According to HSE06 ΔSCF on r²SCAN geometries, the W-Mg pair (W_In–Mg_In) in bixbyite diindium trioxide (#206) (charge +2, on the In site with 6 O at 2.18 Å and the In site with 6 O at 2.13 to 2.23 Å, atom: W with 6 O at 1.85 to 2.11 Å, part of the defect) (remark: such values missed their lab check, which had only other elements) has a ΔE_B(W 4f) relative to W_In (q = +3) of -0.41 eV.

According to PBEsol on r²SCAN geometries, Fe impurity in nickel disilicide (#225) (chemical potentials bounded by the elemental phases or spontaneous vacancy formation, competing compounds not considered) (remark: not checked against measurements) has an equilibrium activation energy for diffusion by the interstitial mechanism, relative to its most stable site (Ni-rich limit) of 4.34 eV and an equilibrium activation energy for diffusion by the interstitial mechanism, relative to its most stable site (Si-rich limit) of 5.69 eV.

According to ωB97M-V//ωB97X-D3(BJ), gaseous TiEt4 (name: tetraethyltitanium) (remark: not checked against measurements) has a vertical ionization energy of 8.69 eV, an adiabatic ionization energy (rearranged cation) of 7.48 eV, an E(neutral) − E(anion) with both at the neutral equilibrium geometry of 0.24 eV, an electron affinity E(optimized neutral) − E(optimized anion) of 0.78 eV and a vertical electron detachment energy of the anion of 1.09 eV.

At the r²SCAN+rVV10 level, a free-standing ZrO2 slab (parent phase: monoclinic P21/c, orientation: (111), cation layers: 6) (no surface passivation, Y incorporated on Zr sites of the second cation layer from the top, 2 per 49 Å² cell along with 1 oxygen vacancy) (remark: this method missed its lab check) shows an Y segregation energy relative to the slab centre (negative if favourable) of -0.559 eV per Y.

At the r2SCAN meta-GGA level, a Zn atom (bonded to 4 O at 1.97 to 2.08 Å) in amorphous In-Zn oxide (In:Zn = 1:2) (defect-free, quenched sample 4) (remark: such values missed their lab check; a learned potential made the glass) shows a QCC C_Q for Zn-67 of -18.1 MHz and a quadrupolar asymmetry parameter η_Q of 0.69.

According to r2SCAN meta-GGA, migration of the Si_B–V_B pair in cubic boron monoarsenide (#216) (path: the lowest for long-range travel, charge -2) (remark: not checked against measurements) has a ΔP_min, lowest principal value of the transition-state elastic dipole tensor less the orientational average of the ground-state one (P > 0 for expansion) of -4.6 eV, a second-largest eigenvalue of the migration dipole tensor P_sad − ⟨P_gs⟩, ground state averaged over its orientations, positive sign for dilation of 1.2 eV and a ΔP_max, largest principal elastic dipole of the transition state after subtracting the orientation-averaged ground-state dipole (positive for dilatation of the crystal) of 10.2 eV.

According to PBEsol on HSE06 geometries, an O vacancy with added 2 H (charge +4; 0.3 Å into the amorphous In3GaZn2O8 from the interface; nearest its centre are O at 1.1 Å, Zn at 1.3 Å and H at 2.4 Å) in a stack of HfO2 on In3GaZn2O8 (both amorphous) (remark: atoms' shifts narrowly missed their lab check; one small model of the interface; includes a wider rearrangement of the stack; the passivant doesn't stay bonded at the defect) has a defect-induced initial-state ΔE_B(O 1s) for one atom at a distance of 1.1 Å from the defect center of 1.08 eV, a defect-induced initial-state ΔE_B(Zn 2p) for one atom at a distance of 1.3 Å from the defect center of 1.84 eV, a defect-induced initial-state ΔE_B(Zn 2p) for one atom at a distance of 2.8 Å from the defect center of 0.89 eV, a defect-induced initial-state ΔE_B(Hf 4f) for one atom at a distance of 2.9 Å from the defect center of 0.81 eV, an initial-state O 1s core-level shift (CLS) in binding energy due to the defect for a single atom at 3.1 Å from its centre (lower in value of 2 inequivalent sites there) of 0.26 eV and a defect-induced initial-state O 1s binding-energy shift for one atom 3.1 Å from the defect center (higher-valued of 2 site types at that distance) of 2.13 eV.

According to r²SCAN molecular dynamics, the recoil ejection of F from the surface of initially clean Al(111) surface with F at a coverage of 10.9 × 10¹⁴ cm⁻² (F knocked outward at 0° to the surface normal, no atom higher, 1 F-Al bond to the substrate, 0.83 nm² supercell at 0 K) (remark: this method missed its lab check on differences between elements' cohesive energies) has an E_th for recoil ejection of 8.55 eV and a recoil-threshold to frozen-atom-removal energy ratio of 1.22.

According to rev-vdW-DF2, Cu(CH3N(CH2)CH2CH(CH3)O) adsorbed on Al/Cu-terminated θ-CuAl2(101) (remark: this method missed its lab check; the surface itself rearranges) has a formation energy referenced to solid Cu and gas-phase CH4, NH3, H2O and H2 of 3.08 eV.

According to r²SCAN on r²SCAN+rVV10 geometries, one H2 molecule in glassy Ta3N5 (most favorable site in one cell, center to nearest glass atom 2.43 Å before insertion, shortest contact after insertion 2.11 Å for H–N) (remark: not checked against measurements; a learned potential made the glass; for the intact gas, which may also react with the glass) has an E(host + dissolved gas) − E(host) − E(free gas) of 0.36 eV.

According to DD-r²SCAN, substitutional Rh (Rh_Ge) in diamond-cubic germanium (#227) (minimum-energy configuration at every charge state) (remark: the spin is unsure) has a lowest eigenvalue of the elastic dipole tensor in charge state -1, with the Fermi level at the VBM (positive for lattice expansion) of -8.1 eV, an elastic dipole P_mid (intermediate eigenvalue, positive for outward expansion of the crystal), charge -1, E_F = VBM of -6.3 eV and a P_1 in the -1 charge state for E_F = E_v (elastic dipole principal values ordered P_1 ≥ P_2 ≥ P_3, positive for dilatation of the crystal) of 8.5 eV.

According to HSE06 hybrid DFT, C on O's site next to Si on Hf's site in monoclinic HfO2 (P21/c) (on the O site with 4 Hf neighbours at a mean 2.20 Å, net spin 0 μB at charge +2 and 1 μB at charge +1, in a metastable form at charge +2) (remark: it has rearranged away from the named sites; one charge is never the lowest (negative U); the host also self-traps holes; such energies were too low in their lab check) has an E_em^vert (h⁺ capture, initial q = +1) of 1.14 eV and an E_opt (vertical), hole photoionization to the valence band from charge +2 of 3.65 eV.

According to r²SCAN+rVV10, the band of the C-C stretch of CH bonded to two C and Ru (mixed with the bend of CH bonded to two C and Ru; the highest in wavenumber of 4 such; 2 modes per cell) at the reacting site after the step aniline → NHPh* + H* (aniline dissociates at a bond to H) on clean Ru(0001) (cell area 1.0 nm²) (remark: not checked against measurements; the product may have lower forms) has an infrared intensity per cell for polarization perpendicular to the surface of 1.5 km/mol.

At the PBE0-D3(BJ)//ωB97X-D3(BJ) level, the pre-reaction complex of the gas-phase protolysis Nb(OH)3Cl2 + H2O → Nb(OH)4Cl + HCl (singlet spin state) (remark: not checked against measurements) shows a ΔH(298 K) relative to separated reactants of -52.8 kJ/mol.

At the HSE06 hybrid DFT level, the H-vacancy pair (H_i–V_Ge) in quartz-type germanium(IV) oxide (charge 0, spin 1/2, about C1 symmetry, nucleus: Ge with 4 O at 1.73 to 1.78 Å, 1.78 Å from the atom with the most spin) shows an e²qQ/h of ⁷³Ge of -9.39 MHz, an electric field gradient asymmetry parameter of 0.05, a Voronoi atomic spin population ρ of -0.007 electrons, a s-projected spin magnetization within the atom's PAW sphere of -0.007 electrons, a net p-electron spin within the atom's projector augmented-wave sphere of -0.014 electrons and a N_d↑ − N_d↓ in the atom's PAW sphere of 0.007 electrons.

At the PBEsol ΔSCF on r²SCAN+rVV10 geometries level, a C atom (bonded to N and 2 C, and to W of the surface; C-N 1.41 Å, C-C 1.42 to 1.45 Å, C-surface W 2.20 Å) of intact adsorbed benzotriazole on clean W(110) (at a coverage of 0.88/nm²) (remark: not checked against measurements) shows a core-level C 1s binding-energy shift (relative to C bonded to N and 2 C in gaseous benzotriazole, 1.38, 1.40 and 1.41 Å from its heavy neighbours, after adding the adsorbate-free surface's work function) of -0.80 eV.